Computed values

Formula & System & Functional & Remark & Result \\
\hline
the aqueous cleavage of the Al-N bond of Al(NH2)2(NH3)-NHAl(NH2)2(NH3) (a cluster model of AlN) by H2O2 (keeping its O-O bond) & 3 further explicit waters, etchant at 1 mol/L, a path on which the metal first binds the new group & ωB97M-V/C-PCM//B3LYP-D4 & this method missed its lab check; includes the metal's uptake of water; the metal may hold too few waters; forms with a further bridge, which can be much lower, were left out & ΔGRC relative to isolated reactants (T = 25 °C) -185.3 kJ mol⁻¹; G_rel of the 1st TS (forming Al–O bond, 25 °C, zero at separated reactants) -150.2 kJ mol⁻¹; Gibbs energy with respect to the infinitely separated reactants of the intermediate with the bond intact and a new group other than water coordinated to the metal at 25 °C -204.1 kJ mol⁻¹; ΔG of TS2 vs. separated reactants (Al–N cleavage, 25 °C) -162.1 kJ mol⁻¹; Gibbs free energy of the product complex relative to the separated reactants at 25 °C -216.6 kJ mol⁻¹ \\
reaction of F⁻ with the SiGe oxide cluster model Ge(OH)3-OSiH3 that breaks the Ge–O bond in aqueous solution & no further explicit waters, etchant at 1 mol/L, associative path & ωB97M-V/C-PCM//B3LYP-D4 & this method missed its lab check; with so few waters the separated reactants lie too high, so the etchant seems too reactive & ΔGRC relative to isolated reactants (T = 25 °C) -40.7 kJ mol⁻¹; G_rel of the 1st TS (forming Ge–F bond, 25 °C, zero at separated reactants) -34.2 kJ mol⁻¹; G_rel of the intermediate (adduct, 25 °C, separated reactants as reference) -79.0 kJ mol⁻¹; ΔG of TS2 vs. separated reactants (Ge–O cleavage, 25 °C) -7.9 kJ mol⁻¹; Gibbs free energy of the product complex relative to the separated reactants at 25 °C -14.7 kJ mol⁻¹ \\
reaction of F⁻ with SiF3-CH2OH in water that breaks the Si-C bond (cluster model of an as-made or post-plasma low-k film) & 3 added explicit waters, c(etchant) = 1 mol/L, along the associative path & ωB97M-V/C-PCM//B3LYP-D4 & this method missed its lab check & ΔGRC relative to isolated reactants (T = 25 °C) 25.9 kJ mol⁻¹; ΔG of the first intermediate (adduct) vs. separated reactants at 25 °C -34.9 kJ mol⁻¹; G_rel(TS2) at 25 °C (Si–O bond making, isolated reactants = 0) -17.0 kJ mol⁻¹; free energy of intermediate 2 (an adduct) with respect to the isolated reactants at 25 °C -19.4 kJ mol⁻¹; Gibbs energy of the third transition state relative to the separated reactants (Si-C breaking and H transfer, 25 °C) 86.8 kJ mol⁻¹; Gibbs free energy of the product complex relative to the separated reactants at 25 °C -149.7 kJ mol⁻¹ \\
Si-Si bond oxidation in an aqueous medium with HO2⁻ as the oxidant (silicon represented by a Si(OH)3-Si(SiH3)3 cluster) & 3 extra explicit H2O, [etchant] = 1 M, multistep oxidation pathway & ωB97M-V/C-PCM//B3LYP-D4 & this method missed its lab check & ΔGRC relative to isolated reactants (T = 25 °C) -25.7 kJ mol⁻¹; Gibbs free energy of the first transition state (Si-O bond formation and H transfer) relative to the separated reactants at 25 °C 13.8 kJ mol⁻¹; G_rel of the intermediate (adduct, 25 °C, separated reactants as reference) -12.5 kJ mol⁻¹; G_rel of TS2 (Si–O formation + Si–Si scission + O–O scission + H transfer, 25 °C, zero at isolated reactants) 1.3 kJ mol⁻¹; Gibbs free energy of the product complex relative to the separated reactants at 25 °C -528.0 kJ mol⁻¹ \\